With HSE06 on r2SCAN+rVV10 geometries, we obtain for perovskite BaZrO3 with 1 substitutional Ba_Zr and 1 V_O in 8 formula units (most stable of the configurations tested, unstressed, P1 space group) (remark: not checked against measurements) a calculated band gap of 4.53 eV.
Calculations on Cr-doped wurtzite GaN with Cr on 25% of cation sites (zero external stress, single Ga36Cr12N48 SQS cell, lowest-lying free (unconstrained) switching path found, 48-f.u. cell) with HSE06 on r2SCAN+rVV10 geometries (remark: a structure has almost no gap, so the k-mesh may be too coarse; an electronic state is unsure) yield a calculated band gap (at the transition state) of 0.80 eV.